Simulation summary

DFT-HSE06 run on trigonal AlInAsSb [P3m1], (11-20) surface, 10.8 Å thin film finished: theoretical band gap = 1.42 eV
HSE03 run on GaAl2BP4 [P3m1], (11-20) surface, 7.4 Å film finished: theoretical band gap = 1.97 eV
r²SCAN+rVV10 run on tetragonal Al5CuCo4 [P4/mmm], (110) surface, 8.0 Å thin film finished: theoretical band gap = 0.00 eV
DFT-HSE06 run on cubic Ir2Si [Fm-3m], (111) surface, 12.9 Å thin film finished: theoretical band gap = 0.00 eV
DFT-PBEsol run on tetragonal CuAg2SbSe4 [I-42m], (100) surface, 8.6 Å thin film finished: theoretical band gap = 0.00 eV
DFT-HSE06 run on orthorhombic SnPb2S3 [Imm2], (100) surface, 8.3 Å thin film finished: theoretical band gap = 1.70 eV
WC run on tetragonal Sc4Y [I4/m], (110) surface, 10.4 Å thin film finished: theoretical band gap = 0.00 eV
DFT-HSE06 run on monoclinic lithium orthoantimonate [P2/c] finished: theoretical band gap = 5.17 eV
DFT-HSE06 run on monoclinic strontium pyroniobate [C2/m], (110) surface, 5.6 Å thin film finished: theoretical band gap = 5.44 eV; vs experiment: bulk Sr2Nb2O7 (layered perovskite, Cmc21): band gap 3.9 eV
HISS run on tetragonal cadmium(II) selenide [P42/mnm] finished: theoretical band gap = 2.05 eV; vs experiment: CdSe (hexagonal, point group 6mm): band gap 1.67 eV (single crystal, 298 K, direct)
DFT-HSE06 run on hexagonal CdBaOS [P63mc], (11-20) surface, 4.2 Å thin film finished: theoretical band gap = 3.41 eV
SOGGA run on tetragonal AlAg [P4/mmm], (100) surface, 12.8 Å thin film finished: theoretical band gap = 0.00 eV
DFT-PBEsol run on tetragonal Mn5Nb4Zr [P4/mmm], (110) surface, 4.3 Å thin film finished: theoretical band gap = 0.00 eV
DFT-HSE06 run on orthorhombic Pt4Ti [Imma], (100) surface, 7.9 Å thin film finished: theoretical band gap = 0.00 eV
DFT-r2SCAN run on Co2Ni2Cu, (10-10) film, about 8 Å thick (on the ordered crystal's own axes), with Pd for the outermost Ni finished: theoretical band gap = 0.00 eV
PBEsol+D3(BJ) run on Bi2Sb4Se9 [P-1] finished: theoretical band gap = 0.18 eV
DD-r²SCANH run on tetragonal BiHg2Ba2K2Sb [P-4m2] finished: theoretical band gap = 1.26 eV
r²SCAN+rVV10 run on HfCoGe2 [P4/nmm] finished: theoretical band gap = 0.00 eV
DFT-PBEsol run on rhombohedral AlZn2Ba [R-3m], (11-20) surface, 6.6 Å thin film finished: theoretical band gap = 0.00 eV
r²SCAN+D3(BJ) run on SrV2O6 [C2/m], (010) surface, 7.3 Å film finished: theoretical band gap = 2.96 eV
DFT-HSE06 run on monoclinic scandium oxide fluoride [P21/c] finished: theoretical band gap = 6.38 eV
DFT-r2SCAN run on Ba2Pt4GeSb3 [P-4m2] finished: theoretical band gap = 0.00 eV
DFT-r2SCAN run on tetragonal SnAlS2 [I4/mcm], (100) surface, 3.9 Å thin film finished: theoretical band gap = 0.00 eV
TASK run on cubic ReRb2I6 [Fm-3m], (111) surface, 6.5 Å thin film (remark: not the ground state) finished: theoretical band gap = 2.33 eV
GAM run on monoclinic ZnCu5Au4 [C2/m] finished: theoretical band gap = 0.00 eV
HISS+SOC run on LaCoN3 [P-1] finished: theoretical band gap = 1.86 eV
HISS run on tetragonal Al2Ru3Mo [P4/mmm] finished: theoretical band gap = 0.00 eV
vdW-DF2 run on Y3Fe2B2N3 [I4/mmm], (100) surface, 5.1 Å film finished: theoretical band gap = 0.00 eV
HSE03+SOC run on rhombohedral PdBaGe2 [R-3m] finished: theoretical band gap = 0.00 eV
DFT-PBEsol run on monoclinic Ga2Zr4BC [P2/m] finished: theoretical band gap = 0.00 eV
DFT-PBEsol run on tetragonal Pb2ZnCdAs4 [I-4] finished: theoretical band gap = 0.00 eV
HISS run on tetragonal Hg2CdTe3 [I-4m2] finished: theoretical band gap = 0.66 eV